Simulation summary

1. Rh3V (#221), Mo_Rh, 1 in every 24 substituted: PBEsol substitution energy 0.62 eV
2. AlPd5Nb (#123), neutral Vac_Al, periodic cell with 28 atoms: HSE06 N(E) within ~0.4 eV of EF 0.173 states/eV per atom
3. Ta2MoVS8 (Pmm2): LDA N(E) within ~0.4 eV of EF 0.560 states/eV per atom, spin polarization around the Fermi energy -3.02 %, maximum atom-resolved spin moment 0.725 Bohr magnetons
4. Ni2FeMn3 (#123): PET-OMat-S (machine-learned potential) lowest optical phonon frequency at Γ (imaginary shown as negative) 126.3 cm⁻¹
5. GaAgTe2 (#14), (010) facet, 8.2 Å thick film: r²SCAN surface formation energy 0.23 J m-2
6. Ga8Te3Se5 (#8): r2SCAN+rVV10 electron effective mass 0.15 m₀
7. Ti6TaIn5 (Cmmm), Sn substituting for In (site 1 of 3), 20% Sn: r2SCAN+SOC N(E) within ~0.4 eV of EF 0.863 states/eV per atom
8. Y6Ge2SbSe3 (#2), neutral Sb_Se (site 1 of 2), periodic cell with 36 atoms: rMS-RPBEl N(E) within ~0.4 eV of EF 0.182 states/eV per atom
9. Mn2GeI6 (#162), 2D sheet, 2-layer slab: r2SCAN+rVV10 (remark: not the ground state) electron affinity (EA) 3.50 eV
10. Ca2HfPt7P3 (F222), Co substituting for Pt (site 2 of 4), 1 in 14: r²SCAN N(E) within ~0.4 eV of EF 0.351 states/eV per atom
11. NiAgCu2 (I4/mmm), (100) surface, 3.7 Å film: r²SCAN surface formation energy 1.45 J m-2
12. CuCo2Ru (#119), neutral Ru_Cu, periodic cell with 36 atoms: r²SCAN N(E) within ~0.4 eV of EF 0.676 states/eV per atom, spin polarization around the Fermi energy -23.61 %, total spin magnetic moment of the cell 48.92 Bohr magnetons, maximum atom-resolved spin moment 2.103 Bohr magnetons
13. Mg2SiO4 (Cmc21), Ir substituting for Mg (4-fold site), 1 in 12: PBEsol substitution energy 7.36 eV
14. Nb2Sr2O7 (#12), neutral Vac_Sr, periodic cell with 33 atoms: DD-r2SCANH calculated electronic gap between occupied and empty levels 4.577 eV, total spin magnetic moment of the cell 2 Bohr magnetons, maximum atom-resolved spin moment 0.853 Bohr magnetons
15. Ca3CoIn3Sn2 (P-62m), neutral Sn-on-Ca antisite, 27-atom cell, from the pure elements: r²SCAN E_form 1.24 eV
16. AlWTa2 (#123), neutral Vac_Al, 32-atom supercell, elemental reference states: PBEsol E_form 2.71 eV